DFT results

Crystal; Space group; Functional; Remark; Result
tetragonal Ir-Co-Al compound IrCo2Al; P4/mmm, no. 123; MACE-MPA-0 (machine-learned potential); doubtful: it relaxed to a cell whose proportions differ from the given one's by over 8%; mean atomic volume 12.3 Å³/atom
orthorhombic CsKAs2P; Fmmm, no. 69; DFT (r2SCAN); -; "cell parameter a 8.616 angstrom; unit cell dimension b 9.970 angstrom; unit-cell parameter c 16.32 angstrom"